Computed values

Within r2SCAN+rVV10, orthorhombic AuBaLaS3 (space group Pnma, No. 62) is found to have an average Ba Bader charge of 1.50 e, an average La Bader charge of 1.88 e, an average Au Bader charge of -0.09 e and an average S Bader charge of -1.10 e.

tetragonal BaCuCm2O5 (space group P4/mbm, No. 127) was studied in r2SCAN+U, where its average Ba Bader charge equals 1.54 e, its average Cu Bader charge equals 1.01 e, its average QTAIM charge on Cm equals 2.05 e and its average O Bader charge equals -1.33 e.